First-principles data

## AgBC4N4 [P-43m]
WC results
mean electron mass: 2.79 m_e

## NaCuGa2Te4 [I-42m]
TASK results
mean electron mass: 0.13 m_e